Compound  System  Method  Remark  (0/-1) charge transition level above the a-InGaZnO4 VBM [eV]  CTL (0/-1) depth below the a-InGaZnO4 CBM [eV]  (0/-1) charge transition level above the a-SiO2 VBM [eV]  CTL (0/-1) depth below the a-SiO2 CBM [eV]
interstitial-type O defect near the boundary of non-crystalline SiO2 on non-crystalline InGaZnO4  3.7 Å into the amorphous InGaZnO4 from interface 1, bonded to 1 O at charge +2, bonded to 2 Ga + 1 In at charge -2  HSE06 hybrid DFT  one site in one model; a metastable level; the glass itself may hold the carrier; the defect moves or rebonds away from this site; its depth differs with its charge; this method missed its lab check  2.30  0.33  2.67  4.80